According to v2-sregTM, Sn incorporated on the Cu sublattice in Cu₃AsS₄ in P4̄3m (1/12 substitution) has an average DOS within approximately ±0.4 eV of the Fermi level of 0.406 states/eV per atom.